Computed values

When an unsaturated As bond with As, Ga and In back-bonds, one each, near the interface of Al2O3 on As-terminated In0.5Ga0.5As(001) (1.4 Å into the In0.5Ga0.5As from interface 2, the lower As-terminated (001) face of In0.5Ga0.5As against Al2O3, total charge 0, reaction: among the atoms of As-Cl + H2O, a step that breaks As-Cl, Al-O, Al-O and O-H and forms As-O, O-H, O-Al, Al-Cl and Al-O) is calculated with HSE06 (remark: one path at one site in one model; an end point may not be fully relaxed; not checked against measurements), the energy of the final configuration relative to an isolated uncharged passivated centre and one H2O molecule in vacuum is 0.89 eV.
When silicon dangling bond with two Si neighbors and one O neighbor, near the interface between Si(001) and HfO2 (0.6 Å into the Si from interface 2, the lower (001) face of Si against HfO2, total charge 0, reaction: among the atoms of Si-F + H2O, a step that breaks Si-F, Hf-O, O-Hf, Hf-O and O-H and forms Si-O, O-Hf, O-H, Hf-F and Hf-O) is calculated with r2SCAN (remark: one path at one site in one model; an end point may not be fully relaxed; the products have a lower arrangement; not checked against measurements), the energy of the final configuration relative to an isolated uncharged passivated centre and one H2O molecule in vacuum is 0.34 eV.